DFT results

tetragonal BaTiO3 (space group P4mm) by WC (remark: doubtful: it includes the strain energy of another functional's geometry) => energy relative to the Amm2 structure 0.73 meV/atom
Sr2ZrHfO6 (space group P4mm) by DFT-PBEsol => energy relative to the Amm2 structure -0.32 meV/atom
orthorhombic Sr₂ZrTiO₆ (space group Amm2), initial space group Cm by DFT-PBE => energy relative to the Amm2 structure 0.00 meV/atom
orthorhombic lead(II) zirconate (space group Pnma) by SevenNet-l3i5 (machine-learned potential) => energy relative to the Amm2 structure 1.22 meV/atom
tetragonal barium titanium trisulfide (space group P4mm) by DFT-PBEsol => energy relative to the Amm2 structure 0.59 meV/atom